First-principles data

Q: What does r²SCAN give for Co20Al3B6 [Fm-3m] (remark: without LO-TO splitting)?
A: The top optical phonon is 586 cm-1.

Task: estimate the r²SCAN result for Bi1 Ca2 O6 Sc1 [P21/c] (remark: without LO-TO splitting).
Answer: top optical phonon 678 cm-1

Q: What does r²SCAN give for Sn4 Sr1 [Cmcm] (remark: without LO-TO splitting)?
A: The top optical phonon is 154 cm-1.

Task: estimate the r²SCAN result for Mg6Se5S [C2/m] (remark: without LO-TO splitting).
Answer: top optical phonon 339 cm-1

Q: What does r²SCAN give for Al1 La1 Pt1 [Pnma] (remark: without LO-TO splitting)?
A: The top optical phonon is 268 cm-1.

Q: What does r²SCAN give for SnGe4O9 [C2] (remark: without LO-TO splitting)?
A: The top optical phonon is 956 cm-1.

Q: What does r²SCAN+rVV10 give for O6 Pb3 Ti1 [Cmc21] (remark: has imaginary modes; without LO-TO splitting)?
A: The top optical phonon is 796 cm-1.

Q: What does r²SCAN+rVV10 give for MnGeS4 [C2/m] (remark: without LO-TO splitting)?
A: The top optical phonon is 386 cm-1.